Simulation summary

amorphous SiO2 slab terminated by 4.1 F per nm², reaction F* + SiMe3(NMe2) → NMe2* + SiMe3F (SiMe3(NMe2) = (dimethylamino)trimethylsilane), 1.45 nm² cell by rev-vdW-DF2//r2SCAN+rVV10 (remark: not checked against measurements; one patch of a glass that a learned potential made; the slab has a lower form) -> reaction energy (from the separated reactants to the adsorbed products) -0.93 eV, reaction energy (from the separated reactants to the separated products) -0.56 eV, desorption energy of the gaseous product 0.38 eV